First-principles data

[r2SCAN+rVV10] Mg(0001) [P63/mmc]/Fe(111) [Im-3m] stack: separation work = 2.55 J/m², closest atomic contact across the interface = 2.58 Å, contact potential across the interface = 0.0137 eV
[r2SCAN+rVV10] Fm-3m NaI(110) on Cmc21 HfGeTe4(010): separation work = 0.161 J/m², closest atomic contact across the interface = 3.14 Å, interfacial dipole = -0.0745 eV
[r2SCAN+rVV10] Si(100) [Fd-3m]/Cu2SiS3(010) [Cc] stack: separation work = 1.10 J/m², closest atomic contact across the interface = 2.22 Å, interfacial dipole = -0.185 eV
[r2SCAN+rVV10] Sr3P2O8(0001) [R-3m]/CdTe(111)B [F-43m] stack: separation work = 0.755 J/m², closest atomic contact across the interface = 2.27 Å, interfacial dipole = -2.11 eV
[r2SCAN+rVV10] La2SiO5(100) [P21/c]/ScAlN2(110) [Pmc21] [wurtzite (10-10)] stack: separation work = 1.53 J/m², closest atomic contact across the interface = 1.84 Å, interfacial dipole = -0.739 eV
[r2SCAN+rVV10] LiH(100) [Fm-3m]/Al2O3(100) [C2/m] stack: separation work = 1.37 J/m², closest atomic contact across the interface = 1.89 Å, interfacial dipole = -0.755 eV
[r2SCAN+rVV10] Fm-3m Pt(111) on Fm-3m Li2Se(111) (remark: this method failed a lab check: work of separation): separation work = 1.02 J/m²
[r2SCAN+rVV10] HfSiS(001) [P4/nmm]/Ta2Se3(10-1) [P21/m] stack: separation work = 0.330 J/m², closest atomic contact across the interface = 3.36 Å, contact potential across the interface = 0.196 eV
[r2SCAN+rVV10] Fm-3m Au(100) on C2/m CuNbO3(110) (remark: this method failed a lab check: work of separation): separation work = 0.976 J/m²
[r2SCAN+rVV10] NbSe2(0001) [P63/mmc]/Ti3AlC2(0001) [P63/mmc] stack: separation work = 3.10 J/m², closest atomic contact across the interface = 2.48 Å, contact potential across the interface = 0.977 eV
[r2SCAN+rVV10] CdSe(110) [F-43m]/RuSb2(010) [Pnnm] stack: separation work = 0.947 J/m², closest atomic contact across the interface = 2.71 Å, interfacial dipole = 0.136 eV
[r2SCAN+rVV10] Na2O(111) [Fm-3m]/Th3N4(0001) [R-3m] stack, lattice match 2: separation work = 0.545 J/m², closest atomic contact across the interface = 2.16 Å, interfacial dipole = -1.57 eV